First-principles data

Crystal; Theory; Remark; Schottky barrier Φn [eV]; Schottky barrier Φp [eV]
ZnS (001) covered by Tl; r²SCAN with HSE06 band edges; "this method failed a lab check: a barrier's change between two contacts on one III–V crystal; this method failed a lab check: a barrier's change between two nitrides or other such compounds on Si or Ge"; 1.95; 1.41
RhTe₂ contact to single-layer SnSe₂; r²SCAN+rVV10 with HSE06 band edges; this method failed a lab check: a barrier's change between two contacts, against spectra; 0.137; 1.30